DFT results

We ran GW (G₀W₀@r²SCAN) on zinc dibromide (ZnBr2) (I-42d) and found that its calculated min. direct gap is 5.678 eV.
We ran rev-vdW-DF2 on FeCl2F6 (R-3) (at 6 GPa) and found that its magnetic moment is 0.22 μB per atom.
When Na2ZnSnS4 (I-42m) is calculated with PET-MAD-S 1.6 (machine-learned potential) (remark: without LO-TO splitting), the ω_max(Γ) is 333 cm⁻¹.
When ordered BeAg2Si0.5Ge0.5Te4 (Amm2) is calculated with HSE (remark: doubtful), the calculated band gap is 0.23 eV.
When V6MnCo (Cmmm) (P4/mmm order) is calculated with r²SCAN, the atomic volume is 12.2 Å³ per atom.
We ran r²SCAN on ScTaPt4Ga2 (P-6m2) and found that its calculated density is 14.30 g cm⁻³, its average nearest-neighbor distance is 2.619 angstrom, its cell parameter a is 4.248 angstrom, its c-axis lattice parameter is 8.516 angstrom and its mean bond length between the Pt site and its 11 nearest neighbours is 2.764 angstrom.
When AuAgPd2In2 (P3m1) is calculated with PET-OMat-S (machine-learned potential), the lowest ω_opt(Γ) (< 0 if imaginary) is 54.14 cm⁻¹.
We ran vdW-DF3-opt1 on Sc9Al3SO2 (P-3m1) and found that its atomic volume is 17.8 Å³ per atom.